Simulation summary

When SiGe (F-43m) at a substitutional V doping level of 3.7×10²⁰ cm⁻³ (Si-site dopant fraction x = 1.56%) (ordered alloy, neutral dopants in a periodic supercell, undoped r2SCAN lattice parameters, without SOC) is calculated with DFT-r2SCAN (remark: not checked against measurements), the mean energy of the majority-spin V d level in the valence band above the valence band edge is -0.36 eV, the bottom of the majority-spin V d level in the valence band (above the valence band edge) is -0.49 eV, the top of the majority-spin V d level in the valence band above the valence band edge is -0.19 eV, the occupation of the V d state in the valence band, majority-spin channel is 99 % and the share on V of the majority-spin V d level in the valence band is 62 %.